Computed values

CaHoPd2 (space group Fm-3m) by PBE (remark: not the ground state; doubtful) → density of states at the Fermi level 7.737 states/eV per atom